We ran r2SCAN+rVV10 on Si$_2$H$_6$ on the bare Y$_2$O$_3$(111) surface, bixbyite structure (molecular adsorption, coverage 0.52 nm⁻²) (remark: at best metastable, as a reacted form is lower in r2SCAN+rVV10) and found that its shortest H-Y bond length between adsorbate and surface is 2.34 angstrom, its shortest Si-O bond length between adsorbate and surface is 1.69 angstrom, its largest Δd(Si-H) on adsorption is 0.184 angstrom and its largest change in silicon-silicon bond length on adsorption is 0.048 angstrom.